Simulation summary

We ran DFT (r2SCAN) on Ca3RuO6 [R-3] and found that its vibrational free energy F_vib at T = 50 K is 61 meV/atom, its vibrational free energy F_vib at T = 100 K is 60 meV/atom, its vibrational free energy F_vib at T = 200 K is 52 meV/atom, its vibrational free energy F_vib at T = 298 K is 36 meV/atom, its vibrational free energy F_vib at T = 600 K is -51 meV/atom and its vibrational free energy F_vib at T = 1000 K is -222 meV/atom.

We ran r2SCAN+U on TiTaV2O6 [P1] and found that its vibrational free energy F_vib at T = 50 K is 67 meV/atom, its vibrational free energy F_vib at T = 100 K is 66 meV/atom, its vibrational free energy F_vib at T = 200 K is 59 meV/atom, its vibrational free energy F_vib at T = 298 K is 44 meV/atom, its vibrational free energy F_vib at T = 600 K is -36 meV/atom and its vibrational free energy F_vib at T = 1000 K is -198 meV/atom.

We ran DFT (r2SCAN) on BeGeAs2 [I-42d] and found that its vibrational free energy F_vib at T = 50 K is 49 meV/atom, its vibrational free energy F_vib at T = 100 K is 46 meV/atom, its vibrational free energy F_vib at T = 200 K is 33 meV/atom, its vibrational free energy F_vib at T = 298 K is 11 meV/atom, its vibrational free energy F_vib at T = 600 K is -97 meV/atom and its vibrational free energy F_vib at T = 1000 K is -298 meV/atom.

When SrCuSb [P63/mmc] is calculated with r2SCAN+rVV10, the vibrational free energy F_vib at T = 50 K is 21 meV/atom, the vibrational free energy F_vib at T = 100 K is 15 meV/atom, the vibrational free energy F_vib at T = 200 K is -10 meV/atom, the vibrational free energy F_vib at T = 298 K is -47 meV/atom, the vibrational free energy F_vib at T = 600 K is -205 meV/atom and the vibrational free energy F_vib at T = 1000 K is -474 meV/atom.